{"formula": "C1 Ge1 Sn2", "sg": "P-4m2", "case": "substitutional P on the Ge site (PGe), 1/8 substitution", "xc": "PBE+D3", "remark": "doubtful: it includes the strain energy of another functional's geometry", "substitutional energy [eV]": -0.50}
{"formula": "wurtzite aluminum phosphide", "sg": "P6_3mc", "case": "substitutional Si on the P site (SiP), 1/18 substitution", "xc": "PET-OMat-S (machine-learned potential)", "substitutional energy [eV]": 2.29}
{"formula": "Hf2 S1 Se1 Te2", "sg": "P3m1", "case": "substitutional Nb on the Hf site (NbHf) (site 2 of 4), 1/12 substitution", "xc": "PBE+D3(BJ)", "substitutional energy [eV]": 1.28}
{"formula": "Ge2 Si1 Sn3", "sg": "P3m1", "case": "substitutional Bi on the Sn site (BiSn) (next to 3 Ge and 1 Sn), 1/12 substitution", "xc": "DFT (PBE)", "substitutional energy [eV]": 0.66}